DFT results

When LaNiIrSnP [P4/nmm] is calculated with r2SCAN, the nearest-neighbour bond length d(Ni–P) is 2.21 Å, the nearest-neighbour bond length d(Ir–P) is 2.48 Å, the nearest-neighbour bond length d(Ni–Sn) is 2.66 Å and the nearest-neighbour bond length d(La–Ni) is 3.12 Å.